First-principles data

1. GaIn3Se2Te2 in R3m, neutral vacant Te site (VTe) (site 1 of 2), 32-atom host supercell, chemical potentials taken from the elemental phases: HSE06+D3(BJ) (remark: doubtful: it includes the strain energy of another functional's geometry) ΔE_f 2.31 eV
2. HgLaRh4 in F-43m: PBEsol atomic volume 17.4 Å³/atom
3. Au3KNa2P2 in R-3m: OFR2 E_form -0.45 eV atom⁻¹
4. Hf5Si3 in P63/mcm, Be substituting for Si, 1 in 12: PET-OMat-S (machine-learned potential) energy of substitution 1.77 eV